First-principles data

1. the gas-phase reaction CoCl2 + H2 → CoHCl + HCl: transition-state theory on ωB97M(2)//PBE0-D3(BJ) (remark: not checked against measurements; the saddle lies below the separated products; oxidative addition wasn't searched) log10 of the effective first-order rate constant in s⁻¹ for 100 Pa of coreactant at 200 °C -9.5, log10 of the effective first-order rate constant in s⁻¹ for 100 Pa of coreactant at 300 °C -6.9, log10 of the effective first-order rate constant in s⁻¹ for 100 Pa of coreactant at 400 °C -5.0
2. O_i in amorphous InGaZnO4 with a low mass density of 5.53 g/cm³, at a site where it rests at charge 0 as a peroxide ion, with O bonded to Zn at 2.06 Å, Ga at 2.23 Å, In at 2.43 Å, and O bonded to Zn at 2.03 Å, In at 2.19 Å: HISS (remark: a learned potential made the glass; not checked against measurements, and a related check on crystals missed; one site in one model) transition level (2−/0) below Ec 1.36 eV, transition level (2−/0) above Ev 2.21 eV
3. Ruddlesden-Popper Sr3Hf2O7, (001) film at 0% biaxial strain, space group Cmc21: PBEsol (remark: not checked against measurements) minimum Γ-point optical phonon wavenumber (24-atom cell, without LO/TO splitting) 71 1/cm, highest Γ-point optical phonon frequency (24-atom cell, without LO-TO splitting) 801 1/cm
4. bare platinum(111), MoCl5 adsorbed on a full inhibitor layer of 3-hexyne (bound by hexyne → C6H9* + ½ H2; 3.0 per nm²), supercell area of 1.67 nm²: optB88-vdW//r²SCAN+rVV10 (remark: not checked against measurements; the adsorbed precursor is ionized, so this holds only at about one per cell) non-dissociative adsorption energy (negative if bound) -1.66 eV